First-principles data

AsInLi4O6 (#5), oxygen vacancy, 4c site (0.22, 0.15, 0.28), most favorable growth conditions for this defect by r2SCAN with HSE06 band edges (remark: further charges may be stable) → energy of formation for net charge +2 with the electron chemical potential at the VBM -4.09 eV, energy of formation for net charge +1 with the electron chemical potential at the VBM -1.40 eV, energy of formation for net charge 0 with the electron chemical potential at the VBM 1.14 eV, energy of formation for net charge -1 with the electron chemical potential at the VBM 5.49 eV, energy of formation for net charge -2 with the electron chemical potential at the VBM 9.87 eV
BeO3Zn2 (#44), fluorine at the oxygen position, Wyckoff site 2b, x = 0, y = 0.5, z = 0.3, growth conditions minimizing the defect formation energy by r2SCAN with HSE06 band edges → energy of formation for net charge +1 with the electron chemical potential at the VBM -2.34 eV, energy of formation for net charge 0 with the electron chemical potential at the VBM 1.17 eV
GaAl4P5 (Imm2), Mg on Ga's site, in the growth that favours it most by r2SCAN with HSE06 band edges (remark: further charges may be stable) → energy of formation for net charge +1 with the electron chemical potential at the VBM 2.35 eV, energy of formation for net charge 0 with the electron chemical potential at the VBM 1.54 eV, energy of formation for net charge -1 with the electron chemical potential at the VBM 1.82 eV
alpha-Zn2V2O7 (C2/c), F on O's site, site 8f at 0.22 0.42 0.11, in the growth that favours it most by r2SCAN with HSE06 band edges → energy of formation for net charge +1 with the electron chemical potential at the VBM -2.03 eV, energy of formation for net charge 0 with the electron chemical potential at the VBM 0.62 eV, energy of formation for net charge -1 with the electron chemical potential at the VBM 5.61 eV